* tetragonal MgAg₆Al in P4/mmm: r2SCAN B_0 99 GPa
* rhombohedral Sm₂Rh₃Ge in R3̄m: r2SCAN B_0 144 GPa
* orthorhombic V₂₀BeSi₄C₇ in Cmm2: r2SCAN B_0 248 GPa
* orthorhombic Y₂Cu₂Ge₃ in Cmcm: r2SCAN B_0 102 GPa
* cubic ScCu₄In in F4̄3m: r2SCAN B_0 128 GPa
* tetragonal BaMg₂Ga₂N₄ in P4/m: r2SCAN B_0 128 GPa
* Ta3Ga2 in P4132: r2SCAN B_0 187 GPa
* Lu2Mn3Si5 in P4/mnc: r2SCAN B_0 109 GPa